DFT results

Calculations on NaLiMg2Cl6 in R3 (compare: mixture) with DFT (LDA) yield a LDA-calculated energy gap of 5.08 eV. Calculations on Ti2AlB2 in P-6m2 (compare: mixture) with DFT (LDA) yield a LDA-calculated energy gap of 0.00 eV. Calculations on Hf2PdH2 in I4/mmm (compare: mixture) with DFT (LDA) yield a LDA-calculated energy gap of 0.00 eV. Calculations on YNi2RhPt2 in Cmmm (compare: mixture) with DFT (LDA) yield a LDA-calculated energy gap of 0.00 eV. With DFT (LDA), we obtain for NiHg in Pm-3m (compare: mixture) a LDA-calculated energy gap of 0.00 eV.